DFT results

Ni substituting for Ru at the Σ5 (310)[001] symmetric tilt grain boundary in RuAl with the CsCl structure, substitutional at a Ru site 2.5 Å from the GB plane, one solute per 0.84 nm²
functional: DFT-r2SCAN
remark: not checked against measurements
solute segregation energy, referenced to a substitutional site in bulk RuAl (negative values favour segregation): 0.28 eV

Nb5 Si3 (I4/mcm), relaxed using the r2SCAN functional
functional: r2SCAN + Boltzmann transport with a constant mean free path
remark: this method missed its lab check
ordinary low-field Hall coefficient R_H for B ∥ a at 295 K (negative for electrons): -4.72 ×10⁻¹⁰ m³/C
low-field ordinary R_H (295 K, H ∥ c): -6.00 ×10⁻¹⁰ m³/C
ordinary R_H at 295 K (low-field limit, directional average, negative if electron-like): -5.15 ×10⁻¹⁰ m³/C

wurtzite GaN alloyed with Zn and Ta at 33.3% and 16.7% of the cation sites, respectively, fully relaxed Ga24Zn16Ta8N48 supercell, one special quasi-random structure
functional: DFT-r2SCAN
remark: not checked against measurements
static relative permittivity ε_r normal to c at constant strain: 11.56
low-frequency dielectric constant for E ∥ c, clamped cell: 14.23

SiF2CH3 adsorbate on the silicon-terminated (112) face of tetragonal-phase MoSi2
functional: optB88-vdW//rev-vdW-DF2
remark: the same calculation in rev-vdW-DF2 missed its lab check
ΔE_f [CH4(g)/SiH4(g)/HF(g)/H2(g) reference]: -3.35 eV

gas-phase dissociative electron attachment e⁻ + GaMe2(SH) → GaMe2 + SH⁻
functional: PBE0-D3(BJ)//ωB97X-D3(BJ)
remark: not checked against measurements
thermochemical reaction threshold ΔE(0 K): 1.58 eV

first transition state of Y-O bond breaking in the aqueous etching of Y2O3 by HF (modeled with the Y(OH)F(H2O)-OY(OH)2(H2O) cluster), 3 further explicit waters, etchant at 1 mol/L, a path on which the metal first binds the new group; at this point: Y-F forms
functional: ωB97M-V/SMD//B3LYP-D4
Y-O WBO (bond to leaving group): 0.44
partial charge on the central Y from IAO population analysis: 1.56 e
IAO atomic charge on the departing O atom: -0.85 e
Y-F WBO (bond being formed): 0.10

silanol-terminated SiO2 (α-cristobalite, (101) face) with 4.9 single ≡Si–OH sites per nm², C atom (in C3H8ClOSi; bonded to 3 H and C) of the adsorbed product of the step O-Si(nPr)Cl2* + H2O → O-Si(nPr)Cl(OH)* + HCl (earlier: Si(nPr)Cl3 binds at O-H and loses Cl as HCl), surface concentration Γ = 0.61 nm⁻²
functional: HSE06 ΔSCF on r2SCAN+rVV10 geometries
remark: not checked against measurements; the product may have lower forms
core-level C 1s binding-energy shift (relative to C bonded to 3 H and C in gaseous Si(nPr)Cl3): -0.84 eV

gas-phase reaction SiH3OCH(CH3)2 → CH3CHCH2 + SiH3OH
functional: CCSD(T)//PBE0-D3(BJ)
remark: not checked against measurements
Δ_rH(298 K): 58.0 kJ mol⁻¹

gas-phase reaction Al(C2H5)2(MeCp) → Al(C2H5)2 + MeCp
functional: RPBE//PBE0-D3(BJ)
remark: not checked against measurements
Δ_rH(298 K): 251.2 kJ mol⁻¹

isolated neutral I–Cs diatomic system, lowest-energy state found, with respect to the isolated atoms
functional: scalar-relativistic LDA
remark: not checked against measurements
energy relative to the separated atoms at R = 0.8 Å: 805.1 eV
energy relative to the separated atoms at R = 0.9 Å: 521.3 eV
energy relative to the separated atoms at R = 1 Å: 343.7 eV
energy relative to the separated atoms at R = 1.1 Å: 233.7 eV
energy relative to the separated atoms at R = 1.2 Å: 163.2 eV
energy relative to the separated atoms at R = 1.3 Å: 115.9 eV

wurtzite AlN alloyed with B at 4.17% of the cation sites, (0001) layer under equibiaxial strain of +2%, one Al46B2N48 special quasi-random cell, domain-wall-free polarity inversion through the h-BN-like layered structure
functional: DFT (LDA)
remark: the same calculation in r2SCAN+rVV10 missed its lab check; real films switch at far lower fields
theoretical intrinsic coercivity from the steepest slope of the polarization-reversal path, forward: 28.1 MV/cm
intrinsic coercive field for backward switching, from the steepest slope of the energy path: 28.1 MV/cm

isolated neutral Ti–Br diatomic system, lowest electronic state found, unrestricted calculation
functional: scalar-relativistic r2SCAN
net number of unpaired electrons at 0.6 Å: 1
net number of unpaired electrons at 0.7 Å: 1
net number of unpaired electrons at 0.8 Å: 1
net number of unpaired electrons at 0.9 Å: 1
net number of unpaired electrons at 1 Å: 5
net number of unpaired electrons at 1.1 Å: 5

bulk SnO2 (P42/mnm) in which Hf substitutes for 6.25 mol% of the Sn (dopant density 1.7×10²¹ cm⁻³), neutral dopants on a regular lattice, r2SCAN cell of the dopant-free crystal, SOC off
functional: TASK on r2SCAN geometries
remark: not checked against measurements
doped-to-undoped conduction band velocity ratio at the filling level for one electron per dopant, corrected for supercell band folding: 0.97
Bloch spectral weight of the unfolded CB where E_F would lie if each dopant donated one electron: 94 %
relative Hf weight in conduction-band states at the one-electron-per-dopant filling level: 0.9 %
site-projected conduction-band weight (replaced atom, before doping, at the level reached with one electron per dopant): 3.3 %

(0001) surface of β-Si3N4 bearing 6.0 NH2 and 6.0 NH per square nanometer, band of the Si-N stretch of NH2 bonded to Hf and Si (mixed with the motion of the slab's own bonds; one mode per cell) at the reacting site after the step N-H* + Hf(NEtMe)4 → N-Hf(NEtMe)3* + HNEtMe, in-plane cell area of 1.5 nm²
functional: r2SCAN+rVV10
remark: such values missed their lab check in r2SCAN+rVV10; the product may have lower forms
ν̃_harm: 797 cm-1
harmonic wavenumber after deuteration (H → D): 773 cm-1

gaseous TaCl4I
functional: PBE0-D3(BJ)
shortest Ta-Cl bond length (center to ligand): 2.265 Å
longest Ta–Cl coordination distance at the Ta center: 2.311 Å
Ta-I bond distance, center to ligand: 2.639 Å
IAO atomic charge at the Ta centre: 1.19 e
Bader charge of the central Ta atom: 2.47 e

hexagonal 2H-WS2 (P63/mmc) with S sites 2.08% occupied by As (7.7×10²⁰ dopants/cm³), non-SOC calculation, bulk layered phase, ordered array of charge-neutral dopants, undoped lattice constants from r2SCAN+rVV10
functional: TASK on r2SCAN+rVV10 geometries
remark: not checked against measurements
VBM energy of the doped crystal relative to the pristine VBM, after alignment at the host cores: 0.090 eV
spectral weight retained by the valence band edge: 97 %
As share of the VB edge: 2.1 %
E_C(doped) − E_C(undoped) with the host cores aligned: 0.016 eV
spectral weight retained by the conduction band edge: 96 %
arsenic character of the conduction band edge: 0.1 %

cubic BAs (F-43m), H on As's site
functional: DFT-r2SCAN
minimum H–B interatomic distance in charge state -1: 1.19 Å
magnitude of the H displacement from its lattice site for defect charge -1: 0.92 Å

amorphous 5:1:6 indium-gallium-zinc oxide, Zn atom (bonded to 3 O; to 4 O without the defect; 3.77 Å from the defect) at interstitial H (charge -1; as a hydroxyl; nearest metals Zn at 2.5 Å, In at 2.6 Å, In at 2.6 Å, Ga at 2.7 Å and Zn at 2.9 Å)
functional: HSE06 on r2SCAN geometries
remark: such values missed their lab check; a learned potential made the glass; it may ionize in a larger cell; metals trap two of the electrons, and in HSE06 such forms are almost never as stable as charge +1
electric quadrupole interaction constant C_Q(⁶⁷Zn): 51.3 MHz

beta-Ga2O3 (C2/m), interstitial F diffusion, path: the lowest for long-range travel along one line, charge -1
functional: DFT-r2SCAN
remark: not checked against measurements
migration barrier: 0.51 eV
migration volume ΔV_m = ∂E_m/∂P: -2.1 Å3
strain derivative of the migration barrier for biaxial strain in the (001) plane (tensile positive): 27 meV/%
strain derivative of the migration barrier for uniaxial stress along [100] (tensile strain positive): 64 meV/%

Cu (Fm-3m), substitutional-interstitial Ru-B pair (Ru on the Cu site), 108-site cell, d_pair = 1.91 Å, 4 host neighbors in common, CN(B–Cu) = 5
functional: DFT-r2SCAN
closest B-Cu contact: 1.93 Å

otherwise hydrogen-covered silicon (110) face, loss peak (mostly the Si-H stretch of SiH bonded to three Si; the lower in wavenumber of 2 such) in the infrared difference spectrum (after less before, reacting groups only, field normal to the surface, 20 cm-1 line width) of the step SiH2Cl* → SiH* + HCl(g) (at two bonded surface atoms (Si-SiH2Cl and Si-H)), in-plane cell area of 1.3 nm²
functional: r2SCAN+rVV10
remark: not checked against measurements; this method's intensities are noisy on Si and Ge, and weak ones by twofold or more; the product may have lower forms
equivalent single-line IR intensity of the bleach (peak-height basis, per cell): 4.1 km/mol

a-InGaZnO4 at a low density of 5.24 g/cm³, O atom (neighbours Ga at 1.82 Å (which has 3 O), Zn at 1.92 Å (4 O), Ga at 1.95 Å (5 O); 2.71 Å from the defect) at interstitial H (charge -1; as H on metal; nearest metals Ga at 1.6 Å, Zn at 1.8 Å, Ga at 3.0 Å, Zn at 3.2 Å and Ga at 3.3 Å)
functional: HSE06 on r2SCAN geometries
remark: such values missed their lab check; a learned potential made the glass; usually not the lowest form at this charge
nuclear quadrupole coupling constant C_Q of ¹⁷O: 5.67 MHz
quadrupole asymmetry parameter η: 0.54

Ni substituting for W in free-standing monolayer 2H-WS2
functional: DFT-HSE06
remark: such sites, shapes and spins missed their lab check
atomic charge of Ni by Bader partitioning, total charge -1: 0.79 e
N_↑ − N_↓ (q = -2): 4 Bohr magnetons
d_NN(Ni–S), q = -2: 2.28 Å
atomic charge of Ni by Bader partitioning, total charge -2: 0.75 e

the aqueous oxidation of the Si-Si bond of Si(SiH3)F2-SiH3 (a cluster model of silicon) by Cl2, 3 further explicit waters, etchant at 1 mol/L, multistep oxidation
functional: LC-ωPBE-D3(BJ)/SMD//B3LYP-D4
remark: this method missed its lab check
ΔG_RC relative to isolated reactants (T = 25 °C): 27.5 kJ mol⁻¹
Gibbs free energy of the first transition state (Si-O bond formation and H transfer) relative to the separated reactants at 25 °C: 57.2 kJ mol⁻¹
ΔG(INT) vs. separated reactants (adduct, 25 °C): 32.4 kJ mol⁻¹
G(TS2) − G(separated reactants) at 25 °C (TS2: Si–Cl formation, Si–Si and Cl–Cl cleavage): 64.8 kJ mol⁻¹
Gibbs free energy of the product complex relative to the separated reactants at 25 °C: -400.1 kJ mol⁻¹